Within MACE-MPA-0 (machine-learned potential), CeGdCuO4 (Cmcm) is found to have a lowest optical phonon at the zone centre (negative if imaginary) of -129.6 cm⁻¹.

Hf3Nb5C2N6 (Amm2) (-1% biaxial strain in the (001) plane) was studied in r²SCAN, where its volume equals 11.1 Å³ per atom.